DFT results

LDA gives NiSn3 [P63/m] a D(E) averaged from about 0.2 eV below to about 0.2 eV above E_F of 0.357 states/eV per atom.
PBEsol gives a (10-11)-oriented surface of Nb6Ni7 [R-3m, No. 166] (4.1 Å film) a D(E) averaged from about 0.2 eV below to about 0.2 eV above E_F of 1.321 states/eV per atom.
PBEsol gives LaCu2Zn4 [I4/mmm, No. 139] a D(E) averaged from about 0.2 eV below to about 0.2 eV above E_F of 0.287 states/eV per atom, a G_H of 44.98 GPa, an E_VRH of 116.8 GPa, a C11 of 165.4 GPa, a C12 of 71.17 GPa and a C13 of 48.41 GPa.
SG4 predicts that a 2D form of Hf3Ta2S2Se8 [Cm, No. 8] (1 layer) has a D(E) averaged from about 0.2 eV below to about 0.2 eV above E_F of 0.372 states/eV per atom.
HSE06 gives a (100)-oriented surface of Zr3Se2 [I4/mmm, No. 139] (5.5 Å film) (remark: doubtful) a D(E) averaged from about 0.2 eV below to about 0.2 eV above E_F of 0.491 states/eV per atom.
HSE06 gives a (100)-oriented surface of Y2RhNiAl [Imm2, No. 44] (4.1 Å film) (remark: doubtful) a D(E) averaged from about 0.2 eV below to about 0.2 eV above E_F of 0.539 states/eV per atom.
r2SCAN+D3(BJ) predicts that a 2D form of TaWS3Se [Cm, No. 8] (3 layers) has a D(E) averaged from about 0.2 eV below to about 0.2 eV above E_F of 0.439 states/eV per atom.
HSE06 gives the (10-11) surface of Ni2Sn3 [R-3c] (10.5 Å film) a D(E) averaged from about 0.2 eV below to about 0.2 eV above E_F of 0.372 states/eV per atom.
r2SCAN+SOC predicts that a (11-20)-oriented surface of Ag5Cu3 [R3m, No. 160] (7.0 Å film) has a D(E) averaged from about 0.2 eV below to about 0.2 eV above E_F of 0.256 states/eV per atom.
r²SCAN gives the (101) surface of TiNi2Si3 [I4/mmm] (11.0 Å film) a D(E) averaged from about 0.2 eV below to about 0.2 eV above E_F of 0.424 states/eV per atom.
HISS gives the (110) surface of Ca3Pd2Ag [P4/mmm] (10.0 Å film) a D(E) averaged from about 0.2 eV below to about 0.2 eV above E_F of 0.258 states/eV per atom.
HSE06 gives a (10-10)-oriented surface of La3Pd2CuAl3 [P-62m, No. 189] (6.3 Å film) a D(E) averaged from about 0.2 eV below to about 0.2 eV above E_F of 0.517 states/eV per atom.